[DFT (r2SCAN)] As1 Ni1 S1 (Pca2₁), (010) surface plane, 16.8 Å slab: mean distance to the nearest neighbour = 2.293 Å, distance between the film's outermost nuclei = 15.57 Å, shortest distance between two atoms = 2.245 Å
[DFT (r2SCAN)] Al2 Pd3 Zn2 (R3̄m), (0001) surface plane, 13.6 Å slab: mean distance to the nearest neighbour = 2.528 Å, distance between the film's outermost nuclei = 11.90 Å, shortest distance between two atoms = 2.483 Å
[DFT (r2SCAN)] Ti2Ta (P6/mmm), (10-11) surface, 4.5 Å film: mean distance to the nearest neighbour = 2.586 Å, distance between the film's outermost nuclei = 2.079 Å
[r2SCAN+D3(BJ)] Hf3 Se4 Ta1 Te4 (Cm), freestanding sheet, 2 layers thick: mean distance to the nearest neighbour = 2.702 Å, height between the outermost atoms = 10.29 Å, mean spacing of the layers = 6.616 Å
[DFT-PBEsol] Ag1 Mg1 Zr1, film with its surfaces parallel to the (110) planes, roughly 12 angstroms thick, using the ordered phase's crystallographic axes, outermost silver atoms replaced by gold: mean distance to the nearest neighbour = 2.803 Å, height between the outermost atoms = 9.700 Å, distance from a replaced site to the nearest atom of the rest of the film = 2.756 Å
[hybrid DFT (HSE06)] Al1 Ga2 N1 P2 (I4̄m2), (100) surface plane, 5.5 Å slab: mean distance to the nearest neighbour = 2.134 Å, distance between the film's outermost nuclei = 4.308 Å, shortest distance between two atoms = 1.944 Å
[DFT-PBEsol] LaAuAs (P63/mmc), (11-20) surface, 6.6 Å film: mean distance to the nearest neighbour = 2.750 Å, distance between the film's outermost nuclei = 4.725 Å, shortest distance between two atoms = 2.522 Å
[DFT (r2SCAN)] Ag1 Cu1 F6 (R3̄), (101̄0) surface plane, 4.5 Å slab: mean distance to the nearest neighbour = 1.805 Å, distance between the film's outermost nuclei = 4.006 Å, shortest distance between two atoms = 1.713 Å